Calculated properties

CrLiRb2I6 [P-3m1, trigonal], under biaxial strain of -1.5% in the (0001) plane by r²SCAN → net magnetization 0.30 μB/atom
PtFe4 [I4/m, tetragonal], parallel spin alignment by PBEsol+SOC → net magnetization 2.17 μB/atom
C4H16Cl4FeN2 [P21/c, monoclinic] by HSE06+D3(BJ) → net magnetization 0.15 μB/atom
Co6IrGe4 [P3m1] by vdW-DF2 → net magnetization 0.36 μB/atom